First-principles data

orthorhombic Rb3KCl4F4 (Amm2) was studied in MACE-MPA-0 (machine-learned potential), where its V/N equals 26.8 A^3/atom.
tetragonal Zn2AgV (P4/mmm) was studied in WC, where its mean density of states in a window of roughly ±0.2 eV centred on EF equals 0.586 states/eV per atom and its mean Fermi speed equals 4.084 10⁵ m/s.
Within r²SCAN+rVV10, monoclinic Pb4SnSeTe4 (C2/m) (remark: doubtful: it includes the strain energy of another functional's geometry) is found to have an energy relative to the composition-weighted average of Pb5SeTe4 and Sn5SeTe4 in their C2/m forms of -1.038 meV atom⁻¹.
Within GGA-PBEsol, rock salt CrC (biaxial ε∥ = +1.6%, (110) plane) (remark: without LO-TO splitting) is found to have a maximum zone-center phonon frequency (no LO-TO splitting) of 496 cm⁻¹.
Within PET-OMat-S (machine-learned potential), cubic GaCoRuZr (F-43m) is found to have a V/N of 14.8 A^3/atom.
monoclinic Al4MoTi3 (C2/m) was studied in r²SCAN, where its V/N equals 15.7 A^3/atom.
Within GGA-PBEsol, rhombohedral Y2MgGeO6 (R-3) is found to have an elastic modulus C33 of 240.6 GPa, an elastic modulus C44 of 51.74 GPa, a Poisson's ratio (Hill) of 0.301, an isotropic aggregate VP of 6.272 km/s, a polycrystalline shear wave velocity of 3.347 km/s and a θD from the mean sound velocity of 501.6 K.
Within GGA-PBEsol, LiBaScSb2 (I-4m2) is found to have a G_Hill of 19.89 GPa, a VRH Young's modulus of 50.61 GPa, an elastic modulus C11 of 72.70 GPa, an elastic modulus C12 of 20.53 GPa, an elastic modulus C13 of 28.33 GPa and an elastic modulus C33 of 41.88 GPa.